Relaxed structures from a DFT study of interstitial O in HfO2 (Pca21); at a 3-fold site of O

They can include metastable forms, forms that only their symmetry keeps from distorting, and reference structures, such as a clean host or a free molecule. Many lattices were held, and may come from another functional. Learned potentials proposed many of the starting structures, and made any amorphous part.

A supercell with the defect (32 Hf and 65 O atoms), relaxed in r2SCAN:
97
Lattice="10.4922 0 0 0 5.0301 10.1176 5.2461 -10.0602 0" pbc="T T T"
Hf 13.304 -6.201 0.012
Hf 5.422 -3.879 0.013
Hf 8.042 -1.178 0.019
O 1.383 -0.275 1.205
O 4.045 0.149 1.214
O 6.674 -5.244 1.279
O 11.896 -5.239 1.27
O 4.056 -4.863 1.275
O 9.271 -4.847 1.266
O 6.65 -0.193 1.267
O 9.273 0.196 1.266
O 5.949 -7.916 1.687
O 8.645 -7.257 1.701
O 11.2 -7.9 1.833
O 13.84 -7.194 1.845
O 5.951 -2.868 1.819
O 11.171 -2.893 1.848
O 3.323 -2.167 1.817
O 8.564 -2.146 1.856
Hf 2.486 1.082 2.332
Hf 10.316 -6.2 2.537
Hf 7.693 -3.858 2.538
Hf 12.951 -3.868 2.521
Hf 5.084 -1.181 2.521
Hf 10.324 -1.174 2.532
Hf 7.698 1.175 2.525
Hf 5.143 -6.248 2.554
O 7.278 -7.49 3.722
O 3.817 0.246 3.75
O 11.724 -5.216 3.795
O 6.434 -5.12 3.808
O 3.836 -4.84 3.799
O 9.114 -4.795 3.785
O 6.449 -0.184 3.792
O 1.213 -0.049 3.76
O 9.063 0.19 3.805
O 12.411 -2.822 4.324
O 4.538 -2.125 4.345
O 15.09 -7.202 4.378
O 9.811 -7.148 4.413
O 7.167 -2.849 4.363
O 9.815 -2.117 4.384
O 7.183 2.163 4.359
Hf 10.687 -3.833 5.046
Hf 2.779 -1.118 5.033
Hf 13.289 -6.191 5.057
Hf 8.091 -6.098 5.147
Hf 5.385 -3.833 5.068
Hf 8.008 -1.175 5.066
Hf 10.538 1.111 5.134
Hf 5.413 1.187 5.052
O 1.897 2.119 5.097
O 6.621 -5.22 6.335
O 11.902 -5.219 6.316
O 9.285 -4.802 6.32
O 14.507 -4.836 6.328
O 6.615 -0.192 6.322
O 11.839 -0.245 6.317
O 3.99 0.226 6.304
O 9.208 0.177 6.352
O 3.313 -2.15 6.842
O 5.935 -2.859 6.89
O 11.191 -2.889 6.894
O 8.557 -2.162 6.885
O 5.93 2.157 6.893
O 8.552 2.859 6.877
O 3.304 2.949 7.039
O 11.083 2.053 7.081
Hf 10.343 -6.191 7.606
Hf 15.551 -6.218 7.608
Hf 7.69 -3.852 7.599
Hf 12.953 -3.849 7.584
Hf 5.051 -1.158 7.573
Hf 10.32 -1.188 7.596
Hf 2.428 1.17 7.59
Hf 7.672 1.17 7.606
O 6.48 -5.25 8.833
O 14.329 -4.857 8.846
O 9.111 -4.825 8.841
O 3.845 0.2 8.848
O 11.731 -5.222 8.858
O 6.461 -0.208 8.855
O 11.732 -0.225 8.857
O 9.095 0.195 8.857
O 7.179 -2.891 9.398
O 12.435 -2.877 9.424
O 4.53 -2.179 9.363
O 9.81 -2.168 9.381
O 7.185 2.147 9.426
O 4.594 2.87 9.439
O 1.95 2.107 9.459
O 9.8 2.882 9.462
Hf 5.399 -3.877 10.07
Hf 10.681 -3.85 10.109
Hf 8.054 -1.181 10.105
Hf 10.664 1.157 10.115
Hf 2.819 3.815 10.065

A supercell with the defect (32 Hf and 65 O atoms), relaxed in HSE06:
97
Lattice="10.4922 0 0 0 5.0301 10.1176 5.2461 -10.0602 0" pbc="T T T"
Hf 10.681 -8.876 0
Hf 13.304 -6.205 0.019
Hf 5.422 -3.875 0.02
Hf 10.664 -3.869 0.006
Hf 8.041 -1.181 0.028
O 1.397 -0.262 1.21
O 4.054 0.143 1.221
O 6.686 -5.233 1.28
O 11.91 -5.226 1.274
O 4.068 -4.873 1.277
O 9.285 -4.858 1.271
O 6.661 -0.182 1.272
O 9.285 0.186 1.272
O 5.96 -7.904 1.677
O 8.658 -7.268 1.689
O 11.212 -7.888 1.822
O 13.848 -7.206 1.83
O 5.96 -2.857 1.807
O 11.181 -2.881 1.836
O 3.332 -2.177 1.806
O 8.573 -2.157 1.845
Hf 2.49 1.087 2.34
Hf 10.319 -6.203 2.544
Hf 7.692 -3.855 2.547
Hf 12.951 -3.863 2.531
Hf 5.085 -1.185 2.529
Hf 10.324 -1.176 2.54
Hf 7.699 1.179 2.534
Hf 5.141 -6.249 2.557
O 7.276 -7.482 3.724
O 11.713 -5.205 3.799
O 6.42 -5.11 3.805
O 3.824 -4.851 3.803
O 9.104 -4.804 3.79
O 6.438 -0.173 3.796
O 1.2 -0.04 3.763
O 3.805 0.231 3.753
O 9.052 0.18 3.813
O 12.422 -7.887 4.348
O 7.158 -2.838 4.349
O 12.402 -2.811 4.315
O 4.53 -2.138 4.333
O 9.81 -7.159 4.399
O 15.082 -7.215 4.362
O 9.806 -2.128 4.373
Hf 2.78 -1.123 5.043
Hf 13.289 -6.195 5.065
Hf 5.386 -3.832 5.074
Hf 10.688 -3.829 5.055
Hf 8.008 -1.181 5.074
Hf 10.536 1.113 5.142
Hf 5.414 1.191 5.061
O 1.888 2.132 5.065
Hf 8.099 -6.102 5.156
O 6.639 -5.208 6.336
O 11.915 -5.21 6.321
O 9.3 -4.817 6.324
O 14.52 -4.847 6.332
O 6.626 -0.183 6.326
O 11.849 -0.234 6.322
O 4 0.215 6.308
O 9.218 0.166 6.359
O 3.322 -2.161 6.832
O 11.2 -2.878 6.883
O 5.944 -2.848 6.877
O 8.567 -2.175 6.872
O 5.94 2.166 6.882
O 8.562 2.847 6.865
O 3.317 2.934 7.019
O 11.091 2.064 7.069
Hf 10.343 -6.197 7.616
Hf 15.551 -6.223 7.617
Hf 7.69 -3.848 7.608
Hf 12.953 -3.847 7.592
Hf 5.052 -1.162 7.58
Hf 10.321 -1.192 7.603
Hf 2.425 1.173 7.598
Hf 7.674 1.172 7.613
O 6.466 -5.238 8.836
O 9.097 -4.839 8.846
O 11.718 -5.211 8.863
O 14.318 -4.866 8.852
O 6.449 -0.196 8.858
O 11.719 -0.214 8.863
O 3.832 0.188 8.852
O 9.084 0.184 8.863
O 7.169 -2.879 9.385
O 12.425 -2.865 9.412
O 4.521 -2.189 9.353
O 9.8 -2.181 9.367
O 1.94 2.12 9.446
O 7.175 2.159 9.414
O 4.583 2.859 9.428
O 9.791 2.871 9.451
Hf 5.398 -3.872 10.079
Hf 8.054 -1.186 10.114
Hf 2.817 3.812 10.075

A supercell with the defect (32 Hf and 65 O atoms), relaxed in PBEsol:
97
Lattice="10.4922 0 0 0 5.0301 10.1176 5.2461 -10.0602 0" pbc="T T T"
Hf 13.306 -6.202 0.01
Hf 5.422 -3.881 0.011
Hf 8.043 -1.179 0.018
O 1.379 -0.281 1.209
O 4.046 0.148 1.216
O 6.672 -5.246 1.283
O 11.894 -5.241 1.274
O 4.056 -4.864 1.28
O 9.27 -4.847 1.27
O 6.649 -0.195 1.272
O 9.273 0.196 1.271
O 5.949 -7.92 1.686
O 8.644 -7.255 1.705
O 11.2 -7.902 1.83
O 13.841 -7.194 1.84
O 5.952 -2.87 1.817
O 11.172 -2.896 1.845
O 3.324 -2.166 1.813
O 8.565 -2.146 1.854
Hf 2.484 1.08 2.329
Hf 10.316 -6.2 2.537
Hf 7.692 -3.86 2.536
Hf 12.95 -3.869 2.518
Hf 5.084 -1.181 2.519
Hf 10.324 -1.174 2.531
Hf 7.697 1.174 2.523
Hf 5.144 -6.25 2.553
O 7.284 -7.488 3.719
O 11.728 -5.218 3.799
O 6.439 -5.125 3.814
O 3.84 -4.837 3.804
O 9.12 -4.788 3.788
O 6.45 -0.186 3.796
O 1.215 -0.045 3.765
O 3.817 0.249 3.754
O 9.061 0.189 3.808
O 12.41 -2.821 4.319
O 4.537 -2.123 4.342
O 15.085 -7.203 4.371
O 9.813 -7.144 4.413
O 7.166 -2.852 4.36
O 9.815 -2.113 4.385
O 7.181 2.161 4.355
Hf 10.69 -3.834 5.043
Hf 2.78 -1.116 5.03
Hf 5.413 1.188 5.049
Hf 13.291 -6.191 5.054
Hf 8.093 -6.091 5.147
Hf 5.386 -3.832 5.067
Hf 8.007 -1.176 5.064
Hf 10.534 1.11 5.134
O 1.875 2.14 5.096
O 6.619 -5.218 6.342
O 11.901 -5.22 6.32
O 9.285 -4.797 6.326
O 14.506 -4.835 6.332
O 6.613 -0.192 6.326
O 11.839 -0.245 6.32
O 3.988 0.228 6.308
O 9.205 0.177 6.359
O 3.313 -2.149 6.837
O 5.936 -2.859 6.888
O 11.192 -2.889 6.891
O 8.556 -2.161 6.884
O 5.93 2.155 6.89
O 8.554 2.859 6.873
O 3.304 2.95 7.034
O 11.083 2.051 7.076
Hf 10.342 -6.189 7.603
Hf 15.55 -6.217 7.606
Hf 7.689 -3.853 7.599
Hf 12.952 -3.85 7.581
Hf 5.049 -1.157 7.57
Hf 10.318 -1.188 7.594
Hf 2.426 1.168 7.586
Hf 7.67 1.169 7.604
O 6.481 -5.252 8.838
O 14.329 -4.858 8.849
O 9.112 -4.824 8.846
O 11.732 -5.225 8.862
O 6.461 -0.211 8.859
O 11.733 -0.227 8.861
O 3.846 0.201 8.853
O 9.096 0.195 8.862
O 7.179 -2.894 9.4
O 12.435 -2.879 9.42
O 4.529 -2.18 9.359
O 9.809 -2.167 9.38
O 7.184 2.144 9.426
O 4.594 2.87 9.434
O 1.949 2.105 9.455
O 9.8 2.881 9.458
Hf 5.4 -3.88 10.068
Hf 10.683 -3.852 10.106
Hf 8.055 -1.181 10.104
Hf 10.666 1.154 10.113
Hf 2.821 3.815 10.062

A supercell with the defect (32 Hf and 65 O atoms), relaxed in RPBE:
97
Lattice="10.4922 0 0 0 5.0301 10.1176 5.2461 -10.0602 0" pbc="T T T"
Hf 13.304 -6.198 0.002
Hf 5.423 -3.882 0.002
Hf 8.043 -1.175 0.008
O 1.365 -0.295 1.195
O 4.035 0.157 1.2
O 6.656 -5.261 1.272
O 11.874 -5.258 1.262
O 4.038 -4.847 1.269
O 9.251 -4.83 1.259
O 6.635 -0.209 1.259
O 9.258 0.212 1.257
O 5.93 -7.934 1.706
O 8.631 -7.242 1.713
O 5.933 -2.889 1.84
O 3.303 -2.145 1.837
O 11.181 -7.921 1.854
O 13.822 -7.173 1.867
O 11.151 -2.915 1.87
O 8.545 -2.125 1.877
Hf 2.481 1.078 2.316
Hf 5.137 -6.243 2.546
Hf 10.312 -6.199 2.529
Hf 7.692 -3.86 2.526
Hf 12.948 -3.87 2.508
Hf 5.082 -1.178 2.51
Hf 10.323 -1.171 2.522
Hf 7.697 1.171 2.514
O 7.288 -7.511 3.735
O 3.833 0.267 3.74
O 11.741 -5.232 3.787
O 6.454 -5.138 3.805
O 3.853 -4.823 3.79
O 9.129 -4.78 3.777
O 6.466 -0.2 3.783
O 1.231 -0.064 3.753
O 9.08 0.205 3.792
O 12.429 -2.84 4.341
O 15.105 -7.18 4.403
O 9.826 -7.125 4.438
O 7.185 -2.871 4.385
O 4.554 -2.103 4.364
O 9.832 -2.095 4.405
O 7.198 2.143 4.378
Hf 13.289 -6.188 5.045
Hf 10.689 -3.835 5.034
Hf 2.778 -1.112 5.019
Hf 5.411 1.185 5.038
Hf 8.083 -6.09 5.139
Hf 5.385 -3.833 5.058
Hf 8.009 -1.17 5.053
Hf 10.544 1.112 5.123
O 1.929 2.09 5.123
O 6.598 -5.236 6.33
O 11.884 -5.232 6.307
O 9.266 -4.779 6.313
O 14.489 -4.819 6.318
O 11.827 -0.259 6.31
O 6.6 -0.205 6.313
O 3.977 0.242 6.298
O 9.193 0.196 6.34
O 5.918 -2.879 6.91
O 11.174 -2.906 6.912
O 3.295 -2.131 6.858
O 8.536 -2.138 6.907
O 5.909 2.138 6.912
O 8.531 2.882 6.899
O 11.064 2.033 7.103
O 3.279 2.977 7.074
Hf 10.343 -6.185 7.593
Hf 15.549 -6.215 7.596
Hf 7.689 -3.854 7.589
Hf 12.952 -3.85 7.572
Hf 5.049 -1.155 7.561
Hf 10.317 -1.184 7.584
Hf 2.43 1.168 7.584
Hf 7.668 1.169 7.595
O 6.497 -5.266 8.825
O 11.748 -5.239 8.849
O 9.13 -4.804 8.833
O 14.344 -4.843 8.835
O 6.475 -0.225 8.847
O 11.75 -0.242 8.848
O 3.862 0.216 8.842
O 9.11 0.211 8.847
O 7.196 -2.912 9.421
O 12.455 -2.897 9.443
O 4.545 -2.16 9.38
O 9.828 -2.146 9.399
O 7.203 2.125 9.448
O 1.969 2.082 9.487
O 4.614 2.889 9.457
O 9.819 2.902 9.484
Hf 2.821 3.817 10.049
Hf 5.4 -3.88 10.059
Hf 10.684 -3.853 10.096
Hf 8.054 -1.177 10.092
Hf 10.663 1.153 10.103
